Within r²SCAN+rVV10, a randomly substituted solid solution of Bi₁.₅Ru₀.₅Te₃ (space group R3̄m) is found to have an energy of mixing of 35.9 meV/atom, a ΔH_mix/[x(1 − x)] of 0.478 eV per shared site, a spin magnetisation per atom of 0.00 μB/atom, a density of 7.81 g cm⁻³ and a relative excess volume V^E/V_Vegard of 0.3 %.